{"formula": "MoO(N(CH3)2)* → MoO* + N(CH3)2* on the Mo(321) surface", "xc": "r2SCAN+rVV10//rev-vdW-DF2", "remark": "the same calculation in rev-vdW-DF2 missed its lab check", "forward barrier E_a,fwd, referenced to the adsorbed reactant [eV]": 0.65}
{"formula": "hydroxylated monoclinic HfO2(-111) surface (2.3 terminal OH/nm², 2.3 bridging OH/nm²)", "case": "O atom (bonded to O and 2 Hf of the surface) of adsorbed atomic O, coverage = 0.76/nm2", "xc": "r2SCAN ΔSCF on r2SCAN+rVV10 geometries", "remark": "its lab check passed, but had no case like this; less sure, as electrons probably drifted into a level that the hole pulls down", "O 1s binding energy (referenced to the vacuum level of the adsorbate-free surface, calibrated to one measured line) [eV]": 537.43, "O 1s relative binding energy (substrate line set to zero) [eV]": 2.23, "final-state (screening) contribution to the O 1s binding energy shift from the substrate line [eV]": 0.28}
{"formula": "β-N4Si3", "case": "substitutional arsenic on the silicon site, net spin moment: 1 μB for charge 0, 0 μB for charge -1, metastable defect configuration for charge -1", "xc": "r2SCAN + one-dimensional multiphonon theory with HSE06 coupling", "remark": "one charge is never the lowest (negative U); one vibration describes it poorly; depends on where the coupling is taken; such values missed their lab check badly, and real capture can be far faster", "direct nonradiative multiphonon electron capture cross section at T = 300 K, initial charge state 0 [cm²]": 5.4e-16}
{"formula": "bare (111) face of copper", "case": "reaction HfCp(NMe2)3 → C11H22HfN3* + H* (by C-H scission; HfCp(NMe2)3 = (cyclopentadienyl)tris(dimethylamido)hafnium) at a full inhibitor layer of ethanol (bound by EtOH → C2H5O* + ½ H2; 4.7 per nm²), slab cell with a surface area of 1.48 nm²", "xc": "rev-vdW-DF2//r2SCAN+rVV10", "remark": "not checked against measurements; a product has no bond to the surface, and might desorb; the inhibitors move aside, over an unknown barrier", "final-state energy with products adsorbed, relative to reactants at infinite separation [eV]": 0.72}
{"formula": "fcc HNi", "case": "cell and coordinates from the r²SCAN meta-GGA", "xc": "r2SCAN + Boltzmann transport with a constant mean free path", "remark": "this method missed its lab check", "ordinary Hall coefficient R_0 in the weak-field limit at 295 K (negative for electron-like carriers) [×10⁻¹⁰ m³/C]": -0.233}
{"formula": "gaseous SnCp(OH)", "case": "name: (cyclopentadienyl)(hydroxo)tin", "xc": "ωB97M-V without VV10//ωB97X-D3(BJ)", "μ [D]": 1.81}
{"formula": "clean Ru(0001) vs. SiOCH modelled as methylated a-SiO2 with 2.8 Si-CH3/nm² and 1.4 OH/nm²", "case": "initial uptake of bis(cyclopentadienyl)ruthenium after the inhibitor trimethoxy(propyl)silane (100 Pa; a layer with a one-molecule gap in each cell wherever it stays), at 10 Pa precursor", "xc": "transition-state theory on optB88-vdW//r2SCAN+rVV10 (no better than guessing on published processes)", "remark": "r2SCAN+rVV10 missed its lab check on sticking probabilities; first steps on ideal surfaces, not a film's selectivity; one patch of a glass that a learned potential made; the limits are for a further step that takes 1 s or no time; the slab may have a lower form; this approach missed its lab check on selectivity; uptake on Ru(0001) is rough; uptake on SiOCH may be too low", "lower bound on log10(r_uptake on Ru(0001) / r_uptake on SiOCH) at 150 °C": 17.6, "upper end of the range of log10(rate on Ru(0001) / rate on SiOCH) for uptake at 150 °C": 19.1}
{"formula": "the gas-phase reaction Si(CH3)3(NHSi(CH3)3) + Si(CH3)(OSiH3)3 → Si(CH3)4 + Si(CH3)3(NHSi(OSiH3)3)", "case": "second reactant: a molecular model of a methyl; surface modeled: a low-k organosilicate", "xc": "PW6B95-D3(BJ)//ωB97X-D3(BJ)", "remark": "not checked against measurements", "enthalpy of the singlet transition state relative to the separated reactants at 298 K [kJ/mol]": 217.0}
{"formula": "reaction Me-amd* + O* → CH3NC(CH3)NCH2* + OH* on Ni(111)", "case": "Me-amd: N,N'-dimethylacetamidinate", "xc": "harmonic transition-state theory on rev-vdW-DF2", "remark": "this method missed its lab check on barriers", "log10 of the forward rate constant in s⁻¹ at 200 °C, per site at unit coverages": 1.2, "log10 of the forward rate constant in s⁻¹ at 300 °C, per site at unit coverages": 3.1, "log10 of the forward rate constant in s⁻¹ at 400 °C, per site at unit coverages": 4.4, "log10 of the reverse rate constant in s⁻¹ at 300 °C, per site at unit coverages": 2.7}
{"formula": "amorphous indium zinc oxide with an atomic In:Zn ratio of 1:1", "case": "Zn atom (with a share of the trapped electrons; neighbours O at 1.98, 2.06 and 2.10 Å; nearest metal Zn at 2.62 Å; 4.12 Å from the defect) at interstitial H (charge -1; as a hydroxyl; nearest metals Zn at 2.0 Å, In at 2.4 Å, In at 2.7 Å, In at 2.7 Å and In at 3.0 Å)", "xc": "LAK on r2SCAN geometries", "remark": "such values missed their lab check; a learned potential made the glass; metals trap two of the electrons, and in HSE06 such forms are almost never as stable as charge +1", "⁶⁷Zn quadrupole coupling C_Q (eQV_zz/h) [MHz]": -19.4, "quadrupole asymmetry parameter η": 0.18}
{"formula": "Sc adatom on a free-standing h-BN monolayer with a 21.8° 5-7 grain boundary with B-B bonds", "xc": "RPBE on r2SCAN+rVV10 geometries", "remark": "the same calculation in r2SCAN+rVV10 missed its lab check", "binding energy at the most stable site, relative to the free atom (positive = bound) [eV]": 0.96, "saddle-point energy for permeation relative to the free atom [eV]": 2.07, "energy change from an adatom on the pristine sheet to the most stable site [eV]": -1.02, "energy change from an adatom on the pristine sheet to the transition state for crossing the sheet [eV]": 2.01}
{"formula": "α-quartz SiO2", "sg": "P3221", "case": "B on Si's site next to interstitial Cu, charge -1, spin 1/2, about C2 symmetry, nucleus: Cu with 2 O at 2.07 Å and 1 Si at 2.34 Å, part of the defect and with the most spin", "xc": "r2SCAN on HSE06 geometries", "remark": "this charge is never the stable one", "Voronoi atomic spin population ρ [electrons]": 0.328}
{"formula": "clean Si(001)-2×1", "case": "band of the antisymmetric Si-Cl stretch of Cl bonded to Si (one mode per cell) at the reacting site after the step SiH2Cl2(g) → SiHCl2* + H* (at the two atoms of one dimer (bare Si and bare Si)), 2.4 nm² cell", "xc": "DFT (PBEsol)", "remark": "not checked against measurements; the product may have lower forms", "IR intensity per cell with the field normal to the surface [km/mol]": 0.1}
{"formula": "splitting of a free MoOBr3 molecule into neutral MoOBr2 and Br fragments", "xc": "CCSD(T)//ωB97X-D3(BJ)", "remark": "not checked against measurements; some of this molecule's thresholds have a large triples correction", "bond dissociation energy (BDE) at 0 K [eV]": 2.72}
{"formula": "a-Al2O3 (7.2 OH/nm²)", "case": "MoOCl4 adsorbed on a full inhibitor layer of acetic acid (bound by AcOH + OH* → C2H3O2* + H2O; 5.4 per nm²), less one molecule per cell,, slab cell with a surface area of 1.11 nm²", "xc": "transition-state theory on r2SCAN+rVV10", "remark": "not checked against measurements; one patch of a glass that a learned potential made; the reference layer relaxed to a lower form; the slab has a lower form; with estimated vibrations", "k_B T² d ln k_des/dT for molecular desorption at 400 °C [eV]": 0.90, "log10 of the prefactor of molecular desorption in s⁻¹ at 400 °C": 16.7, "common logarithm of k_des in s⁻¹ for the molecularly adsorbed species leaving intact at 250 °C": 8.0, "common logarithm of k_des in s⁻¹ for the molecularly adsorbed species leaving intact at 400 °C": 9.9, "common logarithm of k_des in s⁻¹ for the molecularly adsorbed species leaving intact at 550 °C": 11.1}
{"formula": "monoclinic ZrO2", "sg": "P21/c", "case": "W on Zr's site, net spin 2 μB at charge 0 and 3 μB at charge -1", "xc": "r2SCAN meta-GGA", "remark": "the host also self-traps holes; from an extrapolated curve; such barriers missed their lab check, and real ones can be far lower", "Marcus activation energy for hole capture by the defect in charge state -1 [eV]": 2.16}
{"formula": "oxygen at the Σ7 twist grain boundary on the (0001) plane of hcp ruthenium", "case": "interstitial, 2.26 solute atoms/nm²", "xc": "LAK + Landauer transport", "remark": "the same calculation in r2SCAN missed its lab check on pure metals' clean boundaries; the solute changed the boundary's structure; may not be converged", "solute contribution to the specific grain boundary resistance [fΩ m²]": -0.032, "specific resistance [fΩ m²]": 0.601, "mean electron reflection probability [%]": 50.4, "Landauer G/A [×10¹⁵ S/m²]": 0.8395}
{"formula": "cyclo[C(CHCH3)CHCHCHCH](ads) on NiSi(111), Ni/Si-terminated", "xc": "rev-vdW-DF2", "vibrational zero-point energy change accompanying adsorption [eV]": 0.04, "sum of net atomic Bader charges over the adsorbate [e]": -1.10, "ΔΦ upon adsorption (1 adsorbate per 1.16 nm²) [eV]": -0.60, "highest harmonic vibrational frequency of the adsorbate [cm-1]": 3135}
{"formula": "Cr on W's site beside an adatom of H in free-standing monolayer 2H-WSe2", "xc": "HSE06 hybrid DFT", "remark": "the same atoms are lower as another defect; may be a broken-symmetry spin state; such sites, shapes and spins missed their lab check", "total spin moment, charge state 0 [μ_B]": 1, "total spin moment, charge state -1 [μ_B]": 2}
{"formula": "hydrogen atom transfer from adsorbed cyclo[CH2CH2CHCHCH] to the Al/Ni-terminated NiAl(110) surface to leave adsorbed cyclopentadiene", "xc": "r2SCAN+rVV10//rev-vdW-DF2", "remark": "the same calculation in rev-vdW-DF2 missed its lab check", "forward barrier E_a,fwd, referenced to the adsorbed reactant [eV]": 0.68}
{"formula": "bare TiN(100)", "case": "reaction MoO2Cl2 → MoO2Cl* + Cl*, 1.16 nm² cell", "xc": "r2SCAN+rVV10", "Bader net atomic charge of the reacting Ti at the saddle point [e]": 1.86, "Bader net atomic charge of the reacting Mo at the saddle point [e]": 1.70, "Bader net atomic charge of the reacting Cl at the saddle point [e]": -0.72}
{"formula": "SiClI2 adsorbed on Ru/Si-terminated CsCl-type RuSi(110)", "xc": "optB88-vdW//rev-vdW-DF2", "remark": "the same calculation in rev-vdW-DF2 missed its lab check", "formation energy referenced to gas-phase HCl, SiH4, HI and H2 [eV]": -4.42}
{"formula": "titanium-doped HfO2, orthorhombic, space group Pbcn (No. 60), 6.25% cation-site doping", "case": "zero pressure, one Hf30Ti2O64 SQS", "xc": "r2SCAN+rVV10", "remark": "not checked against measurements", "smallest pseudocubic lattice constant [Å]": 4.881, "pseudocubic lattice parameter b_pc, with a_pc ≤ b_pc ≤ c_pc [Å]": 5.181, "largest pseudocubic lattice parameter [Å]": 5.697}
{"formula": "gas-phase electron-impact dissociative ionization NbI4 + e⁻ → I⁺ + NbI3 + 2e⁻", "xc": "PBE0-D3(BJ)//ωB97X-D3(BJ)", "remark": "not checked against measurements; includes a large, rough spin-orbit shift", "reaction threshold energy from thermochemistry at 0 K [eV]": 13.22}
{"formula": "P substituting for Ru at the Σ3 (111)[1-10] symmetric tilt grain boundary in CsCl-type RuAl", "case": "one solute atom per 0.62 nm²", "xc": "RPBE", "remark": "not checked against measurements", "lowest segregation energy, referenced to a substitutional site in bulk RuAl (negative values favour segregation) [eV]": -1.64}
{"formula": "CH3C(CH3)NCHC(ads) on NiSi2(111) with Si termination", "xc": "rev-vdW-DF2", "shortest C-Si distance (adsorbate C, surface Si) [Å]": 1.81, "shortest C-Ni distance (adsorbate C, surface Ni) [Å]": 1.95, "shortest N-Si distance (adsorbate N, surface Si) [Å]": 1.94, "longest C–C bond in the adsorbed species [Å]": 1.50, "longest C–N bond in the adsorbed species [Å]": 1.41}
{"formula": "rutile (O2Ti)", "case": "substitutional copper on the titanium site, charge 0, spin 3/2, about C1 symmetry, nucleus: Ti with 6 O at 1.81 to 2.14 Å, 3.06 Å from the atom with the most spin", "xc": "r2SCAN on HSE06 geometries", "remark": "not checked against measurements; a lower, rearranged state exists; the sign means little, as η is near 1", "⁴⁷Ti QCC [MHz]": -22.3}
{"formula": "electron-impact fragmentation of GeF4(PH3) gas into the anion GeF4⁻ and the cation PH3⁺", "xc": "PBE0-D3(BJ)//ωB97X-D3(BJ)", "remark": "not checked against measurements", "reaction threshold energy from thermochemistry at 0 K [eV]": 8.37}
{"formula": "amorphous InGaZnO4 generated with a cooling rate of 3 K/ps", "case": "O atom (neighbours Zn at 1.86 Å (which has 4 O), In at 2.06 Å (6 O), In at 2.09 Å (6 O)), pristine structure from quench run 1, 1 eV line broadening, absolute energy scale set by the measured peak of ZnO", "xc": "LAK with a full core hole on r2SCAN geometries", "remark": "such values missed their lab check; a learned potential made the glass", "O K-edge onset energy (σ = 0.25 Mb) [eV]": 531.61, "center of gravity of the O K-edge absorption from 528 to 548 eV [eV]": 538.68, "energy of the 1st of 4 peaks in the oxygen K-edge X-ray absorption spectrum [eV]": 533.5, "position of the 2nd of 4 oxygen K-edge absorption peaks [eV]": 539.6, "O K-edge XANES peak position (peak 3 of 4) [eV]": 542.7, "4th peak energy in O K-XANES (of 4 peaks) [eV]": 544.8}
{"formula": "reaction Ir(hfac)(CO)2* → Ir(CF3C(O)CC(CF3)O)(CO)2* + H* on Ir(111)", "case": "hfac: hexafluoroacetylacetonate", "xc": "harmonic transition-state theory on r2SCAN+rVV10//rev-vdW-DF2", "remark": "the same calculation in rev-vdW-DF2 missed its lab check on barriers", "log10 k_fwd (s⁻¹) at 200 °C": 3.7, "log10 k_fwd (s⁻¹) at 300 °C": 5.4, "log10 k_fwd (s⁻¹) at 400 °C": 6.7, "log10 of the reverse rate constant in s⁻¹ at 300 °C, per site at unit coverages": 2.8, "log10 of the reactive sticking probability at 300 °C": 0.0}
{"formula": "(0001)-oriented wurtzite-phase ZnO, surface-hydroxylated to 5.6 bridging OH groups/nm²", "case": "C atom (in C5H7O2; bonded to O and 2 C; one of 2 alike) of reacted acetylacetone (enol) (split into C5H7O2 (on Zn) and H (on O)), coverage = 0.92/nm2", "xc": "HSE06 ΔSCF on r2SCAN+rVV10 geometries", "remark": "the slab has an unscreened polarization field; the slab's own field lowers the top's lines by roughly 0.2 eV against the substrate's; other products may be lower; less sure, as electrons probably drifted into a level that the hole pulls down", "C 1s binding energy (referenced to the vacuum level of the adsorbate-free surface, calibrated to one measured line) [eV]": 290.71}
{"formula": "Al7InN8", "sg": "Cm, No. 8", "case": "substitutional nickel on the indium site, chemically ordered alloy", "xc": "HSE06 hybrid DFT", "remark": "less sure for a partly filled d or f shell; the host's gap may be too narrow; this method missed its lab check", "donor level (+/0) above E_v [eV]": 0.13, "donor level (+/0) below E_c [eV]": 4.42, "acceptor level (0/−) above E_v [eV]": 2.28, "acceptor level (0/−) below E_c [eV]": 2.27}